Compound, Symmetry, Case, Functional, Cleavage energy [J/m²]
monoclinic InSbS3, C2/m, "sheet, 2-layer slab", HSE06+D3, 0.21
monoclinic MoSnSe4, Cm, "sheet, 1 ML", rVV10, 0.49
orthorhombic GaSBr, Pmn21, "sheet, 3-layer slab", HSE06+D3, 0.16
CuB2C8N8, C2/m, "sheet, 2 layers", HSE06+D3, 0.37
rhombohedral W2Ta2O11, R-3m, "sheet, 2-layer slab", PET-OMAD-S+D3(BJ) (machine-learned potential), 0.58
USbAsO6, Cm, "sheet, 2 layers", r2SCAN+D3(BJ), 0.57
monoclinic SnWS4, Cm, "sheet, 1 ML", r2SCAN+rVV10, 0.33
monoclinic ZrTeS4, C2/m, "sheet, 2-layer slab", HSE06+D3, 0.23